## Mo (Im-3m), F-S pair (F off-centre on a vacant Mo site and S on Mo's site), 108-site supercell, 2.67 Å apart, on lattice sites 2.73 Å apart, sharing no host neighbours, F beside 4 Mo
r2SCAN results
change in relaxation volume upon pair formation: 0.8 Å^3
maximum host-atom displacement: 0.12 Å
q_Bader(F): -0.78 e
d_min(F-Mo): 2.16 Å
off-centre shift of fluorine relative to its lattice site: 1.12 Å
q_Bader(S): -1.01 e

## Ru (No. 194), Al_Ru-B_i pair, 96-site cell, d_pair = 3.31 Å, 3 host neighbors in common, CN(B–Ru) = 6
r2SCAN results
change in relaxation volume upon pair formation: -0.2 Å^3
maximum host-atom displacement: 0.13 Å
q_Bader(Al): 2.00 e
d_min(Al-Ru): 2.65 Å
off-centre shift of aluminum relative to its lattice site: 0.02 Å
q_Bader(B): -0.04 e

## CuAl2 (I4/mcm), Ru-C pair (Ru on Cu's site and interstitial C), θ phase structure, 96-site supercell, 2.39 Å apart, sharing 2 host neighbours, C beside 4 Al
r2SCAN results
change in relaxation volume upon pair formation: -2.4 Å^3
maximum host-atom displacement: 0.34 Å
q_Bader(Ru): -3.19 e
d_min(Ru-Al): 2.54 Å
off-centre shift of ruthenium relative to its lattice site: 0.17 Å
q_Bader(C): -2.57 e